First-principles data

When w-BN [P63mc] (-1.2% uniaxial strain along [1-100]) is calculated with HSE06, the computed electronic band gap is 6.56 eV. In experiments on unstrained BN (hexagonal (α-BN), P63/mmc), the band gap is 6.0 eV (approximate). When monoclinic Co3 Cu1 Pt2 [#10] is calculated with r²SCAN, the computed electronic band gap is 0.00 eV. When BaSrCu2 [P4/mmm] is calculated with PBEsol, the computed electronic band gap is 0.00 eV. We ran PBE0+SOC on Pb2Zn3S2Te3 [R3m] and found that its computed electronic band gap is 1.30 eV. We ran HISS on monoclinic As2 Ga1 In5 Sb4 [#5] (biaxially strained by +1.5% in the (001) plane) and found that its computed electronic band gap is 0.34 eV. We ran optB88-vdW on monoclinic Ba1 La1 O6 Sr1 Ta1 [#8] and found that its computed electronic band gap is 3.65 eV. When Ca2Cu2AsSb [Amm2] is calculated with HSE06 (remark: doubtful), the computed electronic band gap is 0.39 eV. When Ti3Pd5 [P4/mmm] (-1.5% biaxial strain in the (001) plane) is calculated with HSE06, the computed electronic band gap is 0.00 eV.